First-principles data

crystal	system	method	remark	result
clean GaN(101̄0) surface	C atom (in CH3Al; bonded to 3 H and Al) of reacted AlMe3 (split into CH3Al (on Ga and N) and 2 × CH3 (on Ga)), adsorbed at a surface density of 1.01 × 10¹⁴ per cm²	r2SCAN ΔSCF on r2SCAN+rVV10 geometries	not checked against measurements; other products may be lower	C 1s core-level shift with respect to C bound to 3 H and Al in gaseous TMA -0.25 eV; initial-state term of the carbon 1s core-level shift (CLS), taking carbon bonded to 3 H and Al in an isolated Al(CH₃)₃ molecule as zero 1.08 eV; final-state relaxation contribution to the C 1s BE shift with respect to the C atom bonded to 3 H and Al in the gas-phase trimethylaluminium molecule -1.33 eV
clean AlN(101̄0) surface	C atom (in C12H10Co2O6; bonded to O and Co; one of 3 alike) of reacted dicobalt hexacarbonyl tert-butylacetylene (rearranged), adsorbed at a surface density of 0.59 × 10¹⁴ per cm²	HSE06 ΔSCF on r2SCAN+rVV10 geometries	not checked against measurements; other products may be lower; less sure, as electrons probably drifted into a level that the hole pulls down	core-level C 1s binding-energy shift (relative to C bonded to O and Co in gaseous CCTBA, a mean over 6 such atoms) -0.75 eV